At the r²SCAN level, MoWTaAs₃ (space group No. 38) (fixed TaWMoP₃ cell) shows a theoretical band-gap energy of 0.0 eV.

According to HSE06@PBE, cubic potassium cadmium fluoride (space group No. 221) has a theoretical band-gap energy of 5.0 eV.

According to PBE, Al₅NP₄ (space group No. 44) (uniaxial strain ∥ [010]: +0.8%) has a theoretical band-gap energy of 0.6 eV.

At the rSCAN level, BaCaZr2O6 (space group Fm-3m) shows a theoretical band-gap energy of 3.8 eV.

According to WC, ordered Hf₀.₂₅Ti₀.₇₅O₂ (space group No. 21) has a theoretical band-gap energy of 2.3 eV.

At the PBEsol level, MoVTaO₈ (space group No. 1) (P1 ordering, 80% unlike pairs) shows a theoretical band-gap energy of 1.1 eV.

At the HSE03 level, a 2D form of Cr₄S₃OBr₄ (biaxial in-plane strain ε = +1%) (remark: doubtful: the step to a band edge, which was taken from another method's bands, may not hold here) shows a theoretical band-gap energy of 1.7 eV.

At the PBE+D3(BJ) level, zinc arsenide (space group No. 224) (fixed Zn₃P₂ cell) shows a theoretical band-gap energy of 0.0 eV. In the lab, unstrained Zn3As2 (phase not stated) shows a band gap of 0.9 eV.